Calculated properties

Task: estimate the HSE06-D3(BJ) on r2SCAN+rVV10 geometries result for a bilayer of α-In2Se3-type Ga2Se3 (fourfold side down) midway between AbBcA BaAcB and AbBcA CbBaC stacking (sites lettered from the bottom, anions in capitals) (remark: not checked against measurements; sensitive to the layer spacing, which this method didn't relax).
Answer: energy relative to AbBcA BaAcB stacking 22.33 meV per unit cell

Task: estimate the r2SCAN+rVV10 result for a bilayer of α-In2Se3 (fourfold side down) with its upper layer shifted 7/12 of the cell's long diagonal from AbBcA AcCbA stacking (sites lettered from the bottom, anions in capitals, AbBcA BaAcB is at 1/3) (remark: not checked against measurements; rough, as the gap is nearly or fully closed; a layer's own planes slip at some shifts, so it may keep its form only by symmetry).
Answer: energy relative to AbBcA BaAcB stacking 11.32 meV per unit cell, interlayer spacing between the facing atomic planes 3.165 Å and electrostatic potential step (vacuum above minus below) -2498.1 mV